DFT results

Ge$_{2}$MgS$_{2}$Te (P-3m1, trigonal) by MACE-MPA-0 (machine-learned potential) → Voigt–Reuss–Hill shear modulus 29.24 GPa, VRH Young's modulus 75.80 GPa, c$_{11}$ 97.00 GPa, c$_{12}$ 38.84 GPa, c$_{13}$ 48.01 GPa, c$_{33}$ 94.89 GPa
Ti2Co3NiSi4 (C222) by SevenNet-l3i5 (machine-learned potential) → Voigt–Reuss–Hill shear modulus 49.74 GPa, VRH Young's modulus 137.7 GPa, Poisson's ratio (Hill) 0.384, longitudinal wave velocity of the polycrystalline aggregate 6.764 km s⁻¹, transverse sound velocity v$_{t}$ of the polycrystalline aggregate 2.938 km s⁻¹, elastic-constant Debye temperature T$_{D}$ 422.5 K
LaCrB4 (Cmmm) by PET-OMat-S (machine-learned potential) → Voigt–Reuss–Hill shear modulus 152.4 GPa, VRH Young's modulus 354.7 GPa, Poisson's ratio (Hill) 0.164, longitudinal wave velocity of the polycrystalline aggregate 7.963 km s⁻¹, transverse sound velocity v$_{t}$ of the polycrystalline aggregate 5.048 km s⁻¹, elastic-constant Debye temperature T$_{D}$ 747.0 K
BiCd$_{2}$SbO$_{6}$ (R-3, rhombohedral) by MACE-MPA-0 (machine-learned potential) → Voigt–Reuss–Hill shear modulus 52.02 GPa, VRH Young's modulus 135.8 GPa, c$_{11}$ 225.7 GPa, c$_{12}$ 108.9 GPa, c$_{13}$ 71.75 GPa, c$_{33}$ 136.7 GPa
SrCaHf2O6 (P4/mmm) by MACE-MPA-0 (machine-learned potential) → Voigt–Reuss–Hill shear modulus 89.05 GPa, VRH Young's modulus 226.9 GPa, c$_{11}$ 339.8 GPa, c$_{12}$ 81.91 GPa, c$_{13}$ 80.09 GPa, c$_{33}$ 341.8 GPa
Bi$_{3}$Zn$_{2}$Mg$_{2}$Na (R-3m, rhombohedral) by PET-MAD-S 1.6 (machine-learned potential) → Voigt–Reuss–Hill shear modulus 16.99 GPa, VRH Young's modulus 42.19 GPa, c$_{11}$ 67.93 GPa, c$_{12}$ 19.71 GPa, c$_{13}$ 10.29 GPa, c$_{33}$ 39.53 GPa
ordered Sc$_{0.6}$In$_{0.4}$N (Immm, orthorhombic) by PET-MAD-S 1.6 (machine-learned potential) → Voigt–Reuss–Hill shear modulus 127.8 GPa, VRH Young's modulus 314.0 GPa, Poisson's ratio (Hill) 0.229, longitudinal wave velocity of the polycrystalline aggregate 7.721 km s⁻¹, transverse sound velocity v$_{t}$ of the polycrystalline aggregate 4.580 km s⁻¹, elastic-constant Debye temperature T$_{D}$ 662.4 K
carbon bisulfide (P4$_{2}$/mnm, tetragonal), at a pressure of 0.5 GPa by PBEsol+D3(BJ) → Voigt–Reuss–Hill shear modulus 2.94 GPa, VRH Young's modulus 8.12 GPa, c$_{11}$ 12.26 GPa, c$_{12}$ 11.56 GPa, c$_{13}$ 9.07 GPa
Y2Mg3Si2 (C2/m) by PET-OMat-S (machine-learned potential) → Voigt–Reuss–Hill shear modulus 41.45 GPa, VRH Young's modulus 100.7 GPa, Poisson's ratio (Hill) 0.215, longitudinal wave velocity of the polycrystalline aggregate 5.873 km s⁻¹, transverse sound velocity v$_{t}$ of the polycrystalline aggregate 3.539 km s⁻¹, elastic-constant Debye temperature T$_{D}$ 415.8 K
VMnCoNi (Pmmm) by MACE-MPA-0 (machine-learned potential) → Voigt–Reuss–Hill shear modulus 105.3 GPa, VRH Young's modulus 262.2 GPa, Poisson's ratio (Hill) 0.245, longitudinal wave velocity of the polycrystalline aggregate 6.192 km s⁻¹, transverse sound velocity v$_{t}$ of the polycrystalline aggregate 3.601 km s⁻¹, elastic-constant Debye temperature T$_{D}$ 528.2 K
Al$_{3}$Sb$_{2}$Se (Immm, orthorhombic), lattice parameters set to Sc$_{3}$Sb$_{2}$Se values by PET-OMAD-S (machine-learned potential) → Voigt–Reuss–Hill shear modulus 29.16 GPa, VRH Young's modulus 71.32 GPa, Poisson's ratio (Hill) 0.223, longitudinal wave velocity of the polycrystalline aggregate 4.090 km s⁻¹, transverse sound velocity v$_{t}$ of the polycrystalline aggregate 2.442 km s⁻¹, elastic-constant Debye temperature T$_{D}$ 283.6 K
Rb2SiH6 (Fm-3m), on the lattice of Cs2SiH6 by DFT-r2SCAN → Voigt–Reuss–Hill shear modulus 7.67 GPa, VRH Young's modulus 17.81 GPa, c$_{11}$ 20.27 GPa, c$_{12}$ 2.97 GPa, c$_{44}$ 7.09 GPa